[LDA] AgNO₃(001) slab (space group P2₁2₁2), 10.2 Å thick (remark: doubtful: it includes the strain energy of another functional's geometry): γ_surf = 0.3 J/m^2
[HSE06] Fe₅Al (space group C2/m): density of electronic states g(E) within roughly 0.4 eV on either side of the Fermi level = 0.322 states/eV per atom, spin polarisation near the Fermi level = -26.30 %, maximum atom-resolved spin moment = 3.004 μB
[PBEsol] ordered Sc₀.₅Al₀.₅N (space group R3m), neutral scandium monovacancy (site 1 of 2), 32-atom cell, μi = μi(pure element) (remark: doubtful): defect formation energy = 9.5 eV
[r2SCAN] Cu₇Si (space group Fm-3m), gallium on the silicon site, sublattice concentration 1/4: density of electronic states g(E) within roughly 0.4 eV on either side of the Fermi level = 0.270 states/eV per atom
[GW (G0W0 from HSE06)] wurtzite-stannite Ag₂HgSnS₄: computed largest gap near EF = 0.934 eV, computed E_gap (HOMO-LUMO) = 0.934 eV [measured: band gap 1.32 eV (wurtzite-stannite)]
[LDA] Hf₂TiIrO₈, (010)-oriented slab, approximately 10 Å in thickness, {110}-oriented with respect to the parent tetragonal axes (remark: doubtful: the smearing may have much effect on the result): density of electronic states g(E) within roughly 0.2 eV on either side of the Fermi level = 0.461 states/eV per atom, spin polarisation near the Fermi level = -18.75 %, maximum atom-resolved spin moment = 0.241 μB
[EV93] BaZnSe2 (space group P42/m), (101) surface, 8.5 Å film: electron affinity = 2.7 eV
[r2SCAN] Sc₄NS(010) slab (space group C2/m), 10.0 Å thick: density of electronic states g(E) within roughly 0.2 eV on either side of the Fermi level = 0.913 states/eV per atom
[r2SCAN] Bi2InS4Cl (space group C2/m), (010) surface, 3.9 Å film: VBM depth below vacuum = 6.7 eV
[HSE06] Pt6NiZn2 (space group Fmmm), neutral Pt vacancy (next to 1 Ni, 8 Pt and 3 Zn), 27-atom cell, from the pure elements (remark: doubtful: it includes the strain energy of another functional's geometry): defect formation energy = 1.5 eV
[PET-OMAD-S (machine-learned potential)] Zn₂Al₃ (space group P-3m1) (remark: without LO-TO splitting): top zone-centre optical mode = 269 cm⁻¹
[HSE12s] Pd6Au2Ag (space group C2/m), (001) surface, 7.9 Å film: E_vac − EF = 4.8 eV
[MS-PBEl] Sr2Pd2SiGe5 (space group Amm2): density of electronic states g(E) within roughly 0.4 eV on either side of the Fermi level = 0.340 states/eV per atom
[r²SCAN+D3(BJ)] MoSTe (space group Pmmn): computed energy gap = 0.8 eV
[r2SCAN] Ca₆Ag₁₆N (space group Im-3m), neutral carbon in an interstitial position, 46 atoms per supercell: largest host-atom relaxation distance = 0.648 Å
[PBEsol] Pd₅Zn₄Al(110) slab (space group P4/mmm), 6.6 Å thick: E_vac − EF = 4.9 eV
[r²SCAN-L] LaCuAuGe₂ (space group I-4m2): density of electronic states g(E) within roughly 0.4 eV on either side of the Fermi level = 0.279 states/eV per atom
[HISS] La₂SeF₂Cl₂ (space group R-3m): computed energy gap = 4.1 eV
[BEEF-vdW] TiNb₅CoNi₅ (space group Imm2) (remark: doubtful: it includes the strain energy of another functional's geometry): formation energy from the elements = -0.2 eV/atom
[PBEsol] Sr₂Ni₄Ga₃Sn (space group C222), aluminum on the gallium site (4-fold site), sublattice concentration 1/9: a-axis lattice constant = 6.033 Å, cell parameter along the b axis = 6.069 Å, unit-cell edge length c = 9.806 Å, average distance from the dopant site to its 4 nearest neighbors = 2.530 Å, ΔV/V (per-atom volumes) = 0.084 %
[HSE06] SrZrO3 (space group C2/c), (001) surface, 5.5 Å film: computed energy gap = 4.7 eV
[LDA] Ba2RuRhGe2 (space group P-4m2): density of electronic states g(E) within roughly 0.4 eV on either side of the Fermi level = 0.587 states/eV per atom
[r2SCAN] ordered Hf₀.₇₅Zr₀.₂₅Ru (space group Pmmm), neutral ruthenium monovacancy (next to 8 Hf), 32 atoms per supercell: average outward movement of the atoms coordinating the defect site = -0.050 Å, largest host-atom relaxation distance = 0.054 Å
[HSE06] TiTa2V3C3 (space group P3m1), W substituting for V (site 1 of 3), 1 in 12: ΔE_sub = 0.4 eV